Calculated properties

formula  space group  system  functional  result
BaRaCaSeO6  F-43m  -  DFT (PBEsol)  lowest optical phonon at the zone centre (negative if imaginary) 104.8 cm⁻¹; mean electronic relative permittivity 4.266; long-wavelength refractive index (mean over directions) 2.066; birefringence (extraordinary less ordinary index) 0.000
Ca2CdZn3Te6  P3m1  -  hybrid DFT (HSE06)  mean electron mass 0.16 m_e
Rb2AuH5  I4mm  +3.6% biaxial strain in the (001) plane  WC  volume 20 Å³/atom
cadmoselite (CdSe)  -  uniaxial [1-100] strain of +2%  bond-order (force field)  energy relative to the unstrained cell 1.837 meV/atom; uniaxial stress, positive in tension 1.122 GPa
Cd2Mg2STe3  Pmm2  -  r2SCANh  calculated smallest direct gap 2.264 eV
Hg3ZnSe2Te2  Amm2  -  DFT (r2SCAN)  lattice constant a 4.406 Å; lattice constant b 8.897 Å; lattice constant c 12.51 Å; density 7.319 g/cm³; mean distance to the nearest neighbour 2.642 Å; mean distance from Se to its 4 nearest neighbours 2.657 Å
HfGaSb  P4/nmm  -  OFR2  density of states within about 0.4 eV of the Fermi level 0.698 states/eV per atom
HBr phase III  Cmc21  under 1 GPa  SCAN0  calculated band gap 7.0 eV
Ta2WNb3  Amm2  -  PET-MAD-S 1.6 (machine-learned potential)  lowest optical phonon at the zone centre (negative if imaginary) 77.42 cm⁻¹
InAsS4  I-4  -  PBE0  calculated smallest direct gap 4.103 eV
ZrSnS2Te2  P3m1  uniaxial [11-20] strain of +1.5%  HISS  calculated band gap 0.0 eV
ZrSn2S3Se3  P3m1  +1% equibiaxial strain in (0001)  rVV10  calculated smallest direct gap 0.795 eV